{"compound": "ZrSn2PtS8", "space_group": "P3m1", "method": "r2SCAN+rVV10", "density [g/cm³]": 4.942, "mean distance to the nearest neighbour [Å]": 2.523, "lattice constant a [Å]": 3.632, "lattice constant c [Å]": 22.94, "mean distance from the Sn site to its 6 nearest neighbours [Å]": 2.564}